GeSi3 in P3m1, no. 156, ε_biax = -2.4% in the (0001) plane by r2SCAN → strain energy Es 18.08 meV/atom, direction-averaged in-plane stress σip (positive for tension) -6.008 GPa
Ga3AlPAs3 in P3m1, no. 156, ε_biax = +2% in the (0001) plane by r2SCAN+D4 → strain energy Es 9.879 meV/atom, direction-averaged in-plane stress σip (positive for tension) 3.485 GPa